{"formula": "InP (F-43m) with C on 3.7% of the In sites (7.3×10²⁰ cm⁻³)", "case": "periodic array of neutral dopants, at the undoped r2SCAN+rVV10 lattice, site symmetry 3m, no spin-orbit coupling", "xc": "LAK on r2SCAN geometries", "remark": "not checked against measurements; another form is close in energy, and other methods may prefer it", "total magnetic moment per dopant [Bohr magnetons]": 1, "site-projected magnetic moment of C [Bohr magnetons]": 0.35, "spin magnetic moment on the atoms coordinating C [Bohr magnetons]": 0.00}
{"formula": "GaN (P63mc) with Mg on 6.25% of the Ga sites (2.7×10²¹ cm⁻³)", "case": "periodic array of neutral dopants, at the undoped r2SCAN lattice, no spin-orbit coupling", "xc": "LAK on r2SCAN geometries", "remark": "not checked against measurements", "total magnetic moment per dopant [Bohr magnetons]": 0.39, "site-projected magnetic moment of Mg [Bohr magnetons]": 0.01, "spin magnetic moment on the atoms coordinating Mg [Bohr magnetons]": 0.23}
{"formula": "Ce-doped InGaZnO4 (R3m, 11.1% of Ga sites substituted, 1.4×10²¹ cm⁻³)", "case": "Ga and Zn on separate crystal planes, periodically arranged neutral dopants, cell fixed to the undoped r2SCAN one, spin-orbit interaction omitted", "xc": "TASK on r2SCAN geometries", "remark": "not checked against measurements; dopant states pin the Fermi level, so the carrier count is an estimate", "total magnetic moment per dopant [Bohr magnetons]": 0.93, "site-projected magnetic moment of Ce [Bohr magnetons]": 0.68, "spin magnetic moment on the atoms coordinating Ce [Bohr magnetons]": -0.06}
{"formula": "4H-SiC (P63mc) with Al on 6.25% of the C sites (3.0×10²¹ cm⁻³)", "case": "periodic array of neutral dopants, site beside 4 Si (hexagonal), at the undoped r2SCAN lattice, site symmetry 3m, no spin-orbit coupling", "xc": "LAK on r2SCAN geometries", "remark": "not checked against measurements; another form is close in energy, and other methods may prefer it", "total magnetic moment per dopant [Bohr magnetons]": 0.49, "site-projected magnetic moment of Al [Bohr magnetons]": 0.09, "spin magnetic moment on the atoms coordinating Al [Bohr magnetons]": 0.12}
{"formula": "Ta-doped 2H-WSe2 (P63/mmc, 12.5% of W sites substituted, 2.0×10²¹ cm⁻³)", "case": "layered bulk, neutral dopants in a periodic supercell, undoped r2SCAN+rVV10 lattice parameters, without SOC", "xc": "LAK on r2SCAN+rVV10 geometries", "remark": "not checked against measurements", "total magnetic moment per dopant [Bohr magnetons]": 0.25, "site-projected magnetic moment of Ta [Bohr magnetons]": 0.03, "spin magnetic moment on the atoms coordinating Ta [Bohr magnetons]": 0.01}
{"formula": "4H-SiC (P63mc) doped with indium to 1.0×10²¹ cm⁻³ (2.08% of the carbon sites)", "case": "periodic neutral impurity centers of 3m symmetry, hexagonal site with a first shell of 4 Si, pristine r2SCAN lattice vectors, non-SOC calculation", "xc": "HSE06 on r2SCAN geometries", "remark": "not checked against measurements; another form is close in energy, and other methods may prefer it", "total magnetic moment per dopant [Bohr magnetons]": 1, "site-projected magnetic moment of In [Bohr magnetons]": 0.24, "spin magnetic moment on the atoms coordinating In [Bohr magnetons]": 0.19}
{"formula": "GaN (P63mc) with Ge on 2.78% of the N sites (1.2×10²¹ cm⁻³)", "case": "periodic array of neutral dopants, at the undoped r2SCAN lattice, no spin-orbit coupling", "xc": "LAK on r2SCAN geometries", "remark": "not checked against measurements", "total magnetic moment per dopant [Bohr magnetons]": 1, "site-projected magnetic moment of Ge [Bohr magnetons]": 0.29, "spin magnetic moment on the atoms coordinating Ge [Bohr magnetons]": 0.15}
{"formula": "Mo-doped SnO2 (P42/mnm, 3.12% of Sn sites substituted, 8.6×10²⁰ cm⁻³)", "case": "neutral dopants arranged periodically, fixed undoped r2SCAN cell, without spin-orbit interaction", "xc": "r²SCAN", "remark": "not checked against measurements; dopant states pin the Fermi level, so the carrier count is an estimate", "total magnetic moment per dopant [Bohr magnetons]": 1.93, "site-projected magnetic moment of Mo [Bohr magnetons]": 1.62, "spin magnetic moment on the atoms coordinating Mo [Bohr magnetons]": 0.01}
{"formula": "4H-SiC (P63mc) doped with gallium to 1.0×10²¹ cm⁻³ (2.08% of the carbon sites)", "case": "periodic neutral impurity centers of 3m symmetry, hexagonal site with a first shell of 4 Si, pristine r2SCAN lattice vectors, non-SOC calculation", "xc": "HSE06 on r2SCAN geometries", "remark": "not checked against measurements; another form is close in energy, and other methods may prefer it", "total magnetic moment per dopant [Bohr magnetons]": 1, "site-projected magnetic moment of Ga [Bohr magnetons]": 0.23, "spin magnetic moment on the atoms coordinating Ga [Bohr magnetons]": 0.18}
{"formula": "cubic In2O3 (space group Ia-3) in which W replaces 3.12% of the In atoms (9.5×10²⁰ cm⁻³)", "case": "neutral dopant in a periodic supercell, site coordinated by 6 O, undoped r2SCAN lattice parameters, site symmetry 2, without SOC", "xc": "r²SCAN", "remark": "not checked against measurements; another form is close in energy, and other methods may prefer it", "total magnetic moment per dopant [Bohr magnetons]": 1.88, "site-projected magnetic moment of W [Bohr magnetons]": 1.42, "spin magnetic moment on the atoms coordinating W [Bohr magnetons]": 0.03}
{"formula": "InP (F-43m) with Sn on 6.25% of the In sites (1.2×10²¹ cm⁻³)", "case": "periodic array of neutral dopants, at the undoped r2SCAN+rVV10 lattice, no spin-orbit coupling", "xc": "LAK on r2SCAN geometries", "remark": "not checked against measurements; its carriers are neither clearly free nor bound", "total magnetic moment per dopant [Bohr magnetons]": 0.77, "site-projected magnetic moment of Sn [Bohr magnetons]": 0.13, "spin magnetic moment on the atoms coordinating Sn [Bohr magnetons]": 0.25}
{"formula": "InGaZnO4 (R3m) with W on 11.1% of the Ga sites (1.4×10²¹ cm⁻³)", "case": "crystal with Ga and Zn in separate layers, periodic array of neutral dopants, at the undoped r2SCAN lattice, site symmetry m", "xc": "r²SCAN", "remark": "not checked against measurements; another form is close in energy, and other methods may prefer it", "total magnetic moment per dopant [Bohr magnetons]": 2.01, "average linear lattice expansion if the cell were free to relax [%]": 0.541, "relative change in lattice parameter c on relaxing the cell [%]": 0.404, "stress-free strain perpendicular to c [%]": 0.609, "linear lattice strain per unit dopant concentration [Å3]": 3.97, "computed shift in band-gap energy when only the dopants' lattice strain is included [eV]": -0.059}
{"formula": "4H-SiC (P63mc) doped with indium to 1.3×10²¹ cm⁻³ (2.78% of the carbon sites)", "case": "periodic neutral impurity centers of 3m symmetry, hexagonal site with a first shell of 4 Si, pristine r2SCAN lattice vectors, non-SOC calculation", "xc": "TASK on r2SCAN geometries", "remark": "not checked against measurements; another form is close in energy, and other methods may prefer it", "total magnetic moment per dopant [Bohr magnetons]": 0.71, "site-projected magnetic moment of In [Bohr magnetons]": 0.19, "spin magnetic moment on the atoms coordinating In [Bohr magnetons]": 0.14}
{"formula": "β-Ga2O3 (C2/m) containing Ta_Ga defects at 9.5×10²⁰ cm⁻³ (2.5% of all Ga sites)", "case": "neutral impurity under periodic boundary conditions, site surrounded by 6 O, cell held at the undoped r2SCAN lattice, without spin-orbit coupling", "xc": "LAK on r2SCAN geometries", "remark": "not checked against measurements", "total magnetic moment per dopant [Bohr magnetons]": 0.99, "site-projected magnetic moment of Ta [Bohr magnetons]": 0.72, "spin magnetic moment on the atoms coordinating Ta [Bohr magnetons]": 0.01}
{"formula": "3C-SiC crystal (F-43m) with 1.5×10²¹ nitrogen atoms per cubic centimeter incorporated on 3.12% of its silicon sites", "case": "periodically repeated neutral impurity with 3m point symmetry, at the pure host's r2SCAN lattice constants, SOC not included", "xc": "LAK on r2SCAN geometries", "remark": "not checked against measurements", "total magnetic moment per dopant [Bohr magnetons]": 1, "site-projected magnetic moment of N [Bohr magnetons]": 0.21, "spin magnetic moment on the atoms coordinating N [Bohr magnetons]": 0.29}
{"formula": "4H-SiC (P63mc) doped with indium to 1.3×10²¹ cm⁻³ (2.78% of the silicon sites)", "case": "periodic neutral impurity centers of 3m symmetry, hexagonal site with a first shell of 4 C, pristine r2SCAN lattice vectors, non-SOC calculation", "xc": "r²SCAN", "remark": "not checked against measurements; another form is close in energy, and other methods may prefer it; its carriers are neither clearly free nor bound", "total magnetic moment per dopant [Bohr magnetons]": 0.82, "site-projected magnetic moment of In [Bohr magnetons]": 0.06, "spin magnetic moment on the atoms coordinating In [Bohr magnetons]": 0.26}
{"formula": "β-phase Ga2O3 (C2/m) at a doping level of 1.6×10²¹ cm⁻³ (Nb substituting for 4.17% of the Ga atoms)", "case": "charge-neutral periodic doping, site bonded to 6 oxygen atoms, cell fixed to the undoped r2SCAN lattice, dopant site symmetry m, no spin-orbit interaction", "xc": "LAK on r2SCAN geometries", "remark": "not checked against measurements; dopant states pin the Fermi level, so the carrier count is an estimate", "total magnetic moment per dopant [Bohr magnetons]": 1.78, "site-projected magnetic moment of Nb [Bohr magnetons]": 1.36, "spin magnetic moment on the atoms coordinating Nb [Bohr magnetons]": 0.04}
{"formula": "ZnO (P63mc) at a doping level of 2.6×10²¹ cm⁻³ (6.25% substitution of Zn by Ti)", "case": "neutral dopants arranged periodically, fixed undoped r2SCAN cell, without spin-orbit interaction", "xc": "TASK on r2SCAN geometries", "remark": "not checked against measurements; dopant states pin the Fermi level, so the carrier count is an estimate", "total magnetic moment per dopant [Bohr magnetons]": 1.15, "site-projected magnetic moment of Ti [Bohr magnetons]": 1.08, "spin magnetic moment on the atoms coordinating Ti [Bohr magnetons]": -0.15}
{"formula": "2H-MoTe2 (P63/mmc) substitutionally doped with phosphorus to 5.4×10²⁰ cm⁻³ (2.08% of the tellurium sites)", "case": "layered bulk, neutral dopants in a periodic supercell, undoped r2SCAN+rVV10 lattice parameters, without SOC", "xc": "TASK on r2SCAN+rVV10 geometries", "remark": "not checked against measurements; its carriers are neither clearly free nor bound", "total magnetic moment per dopant [Bohr magnetons]": 0.94, "site-projected magnetic moment of P [Bohr magnetons]": 0.17, "spin magnetic moment on the atoms coordinating P [Bohr magnetons]": 0.23}
{"formula": "β-phase Ga2O3 (C2/m) at a doping level of 3.2×10²¹ cm⁻³ (Nb substituting for 8.33% of the Ga atoms)", "case": "charge-neutral periodic doping, site bonded to 6 oxygen atoms, cell fixed to the undoped r2SCAN lattice, dopant site symmetry m, no spin-orbit interaction", "xc": "LAK on r2SCAN geometries", "remark": "not checked against measurements; dopant states pin the Fermi level, so the carrier count is an estimate", "total magnetic moment per dopant [Bohr magnetons]": 1.9, "site-projected magnetic moment of Nb [Bohr magnetons]": 1.46, "spin magnetic moment on the atoms coordinating Nb [Bohr magnetons]": 0.05}
{"formula": "N-doped Si3Ge (P-4m2, 1.5×10²¹ cm⁻³, 4.17% of Si sites substituted)", "case": "ordered alloy, periodic array of neutral dopants, site beside 4 Si, at the undoped r2SCAN lattice, site symmetry m, no spin-orbit coupling", "xc": "LAK on r2SCAN geometries", "remark": "not checked against measurements; another form is close in energy, and other methods may prefer it", "total magnetic moment per dopant [Bohr magnetons]": 1, "site-projected magnetic moment of N [Bohr magnetons]": 0.07, "spin magnetic moment on the atoms coordinating N [Bohr magnetons]": 0.26}
{"formula": "4H-SiC (P63mc) with Bi on 1.56% of the Si sites (7.6×10²⁰ cm⁻³)", "case": "periodic array of neutral dopants, site beside 4 C (quasi-cubic), at the undoped r2SCAN lattice, site symmetry 3m, no spin-orbit coupling", "xc": "HSE06 on r2SCAN geometries", "remark": "not checked against measurements; another form is close in energy, and other methods may prefer it", "total magnetic moment per dopant [Bohr magnetons]": 0.99, "site-projected magnetic moment of Bi [Bohr magnetons]": 0.15, "spin magnetic moment on the atoms coordinating Bi [Bohr magnetons]": 0.31}
{"formula": "GaN (P63mc) at a doping level of 2.7×10²¹ cm⁻³ (6.25% substitution of N by Si)", "case": "neutral dopants arranged periodically, fixed undoped r2SCAN cell, without spin-orbit interaction", "xc": "LAK on r2SCAN geometries", "remark": "not checked against measurements", "total magnetic moment per dopant [Bohr magnetons]": 0.56, "site-projected magnetic moment of Si [Bohr magnetons]": 0.12, "spin magnetic moment on the atoms coordinating Si [Bohr magnetons]": 0.10}
{"formula": "diamond (Fd-3m) with N on 1.56% of the C sites (2.8×10²¹ cm⁻³)", "case": "periodic array of neutral dopants, at the undoped r2SCAN lattice, site symmetry 3m, no spin-orbit coupling", "xc": "r²SCAN", "remark": "not checked against measurements", "total magnetic moment per dopant [Bohr magnetons]": 1, "site-projected magnetic moment of N [Bohr magnetons]": 0.17, "spin magnetic moment on the atoms coordinating N [Bohr magnetons]": 0.41}